* intermetallic Ir2RhAl8, (001)-oriented film, thickness: approx. 11 Å, indexing: ordered cell, substitution: Ti for outermost Al: DFT-PBEsol mean NN distance 2.525 Å, vertical height h between the lowest and highest atoms 9.847 Å, dNN between a substituted site and the rest of the film 2.540 Å
* intermetallic Pt5Ag6 (space group C2/m): DFT-r2SCAN ΔEf -0.04 eV per atom
* intermetallic Li4SrBi2 (11-20) (space group R-3m), 7.2 Å slab: DFT-HSE06 calculated band gap 0.85 eV
* V4SiSb2 (space group I4/mcm), (101) surface, 4.2 Å film: WC (remark: doubtful: it includes the strain energy of another functional's geometry) E_surf 1.64 J m-2
* Sr2AuZn4Sn3 (space group C222): DFT-HSE06 average DOS within approximately ±0.4 eV of the Fermi level 0.268 states/eV per atom
* ScHfZr2N4 (space group P2/m), neutral C interstitial, 32-atom cell: BEEF-vdW average DOS within approximately ±0.4 eV of the Fermi level 0.263 states/eV per atom
* barium selenide (Ba2Se3) (space group P-1), (010) face, 9.8 Å slab: optB88-vdW (remark: doubtful: it includes the strain energy of another functional's geometry) E_surf 0.58 J m-2
* BaCsTeF (space group P4/nmm): DFT-r2SCAN ΔEf -2.38 eV per atom
* scandium indium gallium nitride (Sc3InGaN5) (space group Imm2): DFT-PBEsol atomic volume 11.1 Å³/atom
* intermetallic ZrPd4Zn5 (110) (space group P4/mmm), 4.3 Å slab: DFT-r2SCAN mean NN distance 2.598 Å, geometric slab thickness excluding atomic radii 2.439 Å, minimum atomic pair distance r_min 2.532 Å
* tin tungsten molybdenum sulfide (Sn2WMoS8) (space group P-6m2), chlorine substitutional on sulfur (Cl_{S}) (site 2 of 4), with 12.5% chlorine: PBEsol+SOC (remark: doubtful) total spin magnetic moment of the cell 0.456 μ_B, largest atomic spin magnetic moment 0.359 μ_B, largest single-atom μ_orb (magnitude) 0.033 μ_B
* mercury zinc sulfide (Hg3Zn4S7) (space group I-4m2), tellurium substitutional on sulfur (Te_{S}) (site 2 of 4), site fraction 1/14: DFT-HSE06 calculated largest spacing between adjacent energy levels near the Fermi level 1.400 eV, calculated electronic gap between occupied and empty levels 1.400 eV
* Zr2Hf3S4Se6 (space group Cm), 2D sheet, number of layers: 2: rVV10 (remark: doubtful) conduction-band effective mass 0.39 m₀
* intermetallic HfAu2Al (10-10) (space group P63/mmc), 3.8 Å slab: DFT-PBEsol workfunction 4.16 eV
* barium platinum telluride (BaPtTe) (space group P63/mmc), (11-20) face, 6.9 Å slab: HSE12 electron affinity χ 2.68 eV
* hexagonal delafossite CuScO2, strontium substitutional on scandium (Sr_{Sc}), site fraction 1/8: DFT-r2SCAN total spin magnetic moment of the cell 1 μ_B, largest atomic spin magnetic moment 0.124 μ_B